PBEsol gives hexagonal Sc2Al in P6_3/mmc a formation energy per atom of -0.4 eV atom⁻¹.

PBE gives In2Ga2AsP3 in Pm a formation energy per atom of -0.3 eV atom⁻¹.

LDA gives tetragonal Sc2InGaN4 in P4/mmm (remark: doubtful: it includes the strain energy of another functional's geometry) a formation energy per atom of -1.2 eV atom⁻¹.

LDA gives tetragonal LaCuOS (lanthanum copper oxysulfide) in P4/nmm (remark: doubtful: it includes the strain energy of another functional's geometry) a formation energy per atom of -2.2 eV atom⁻¹.

PET-MAD-S 1.6+D3(BJ) (machine-learned potential) gives monoclinic Al2GaB3P6 in Cm a formation energy per atom of -0.3 eV atom⁻¹.

PBE predicts that α-germanium telluride in R3m (remark: doubtful: it includes the strain energy of another functional's geometry) has a formation energy per atom of -0.1 eV atom⁻¹. In experiments on it, the formation enthalpy is -32.64 kJ/mol (298 K).

MACE-MPA-0 (machine-learned potential) predicts that a free-standing 2D crystal of monoclinic TiVP2Te6 in C2 (1 layer) (remark: doubtful: it includes the strain energy of another functional's geometry) has a formation energy per atom of -0.2 eV atom⁻¹.

PBEsol gives Ir2PdNiGe4 in Pm a formation energy per atom of -0.4 eV atom⁻¹.

PET-OMat-S (machine-learned potential) predicts that TaGeSi in Fdd2 has a formation energy per atom of -0.3 eV atom⁻¹.

PBEsol predicts that orthorhombic LaCo2Ni2Zn in Ama2 has a formation energy per atom of -0.1 eV atom⁻¹.

r2SCAN predicts that orthorhombic NiAuSn8 in C222 (remark: doubtful: it includes the strain energy of another functional's geometry) has a formation energy per atom of 0.0 eV atom⁻¹.

PBEsol+D3(BJ) predicts that a free-standing 2D crystal of trigonal InGaSeTe in P3m1 (1 layer) (remark: doubtful: it includes the strain energy of another functional's geometry) has a formation energy per atom of -0.2 eV atom⁻¹.

PET-OMAD-S+D3(BJ) (machine-learned potential) predicts that rhombohedral GaAl2N3 in R3 has a formation energy per atom of -1.3 eV atom⁻¹.

revTPSS gives tetragonal Ru8Ge2BP in I4mm (remark: doubtful: it includes the strain energy of another functional's geometry) a formation energy per atom of 0.0 eV atom⁻¹.

PBEsol gives Au2AlGa3 in Pn-3m a formation energy per atom of -0.3 eV atom⁻¹.

MACE-MPA-0 (machine-learned potential) predicts that monoclinic AgCuGeSe3 in Cm has a formation energy per atom of -0.2 eV atom⁻¹.